BRe3 (#63) | GGA-PBEsol (remark: not checked against measurements; the lattice has imaginary phonons at 295 K in one or more functionals) | ρ₀λ product along a (constant mean free path approximation) 7.19 ×10⁻¹⁶ Ω m² | ρ₀λ product along b (constant mean free path approximation) 15.1 ×10⁻¹⁶ Ω m² | resistivity–mean free path product for transport along c, constant-λ approximation 8.28 ×10⁻¹⁶ Ω m² | ρλ averaged over directions at constant λ 9.20 ×10⁻¹⁶ Ω m²
La3Pd4Si4 (#71), structure optimized with r2SCAN, axes chosen so that c > b > a | GGA-PBEsol | ρ₀λ product along a (constant mean free path approximation) 12.4 ×10⁻¹⁶ Ω m² | ρ₀λ product along b (constant mean free path approximation) 16.2 ×10⁻¹⁶ Ω m² | resistivity–mean free path product for transport along c, constant-λ approximation 23.0 ×10⁻¹⁶ Ω m² | ρλ (constant λ, from direction-averaged σ) 16.1 ×10⁻¹⁶ Ω m²
K2Ni12As7 (P-6), r2SCAN structure | HSE | ρ₀λ product along a (constant mean free path approximation) 46.8 ×10⁻¹⁶ Ω m² | resistivity–mean free path product for transport along c, constant-λ approximation 10.3 ×10⁻¹⁶ Ω m² | ρλ (constant λ, from direction-averaged σ) 21.5 ×10⁻¹⁶ Ω m²
InPbRh3S2 (#166), at the r2SCAN equilibrium geometry | LAK | ρ₀λ product along a (constant mean free path approximation) 35.8 ×10⁻¹⁶ Ω m² | resistivity–mean free path product for transport along c, constant-λ approximation 109 ×10⁻¹⁶ Ω m² | ρλ (constant λ, from direction-averaged σ) 46.1 ×10⁻¹⁶ Ω m²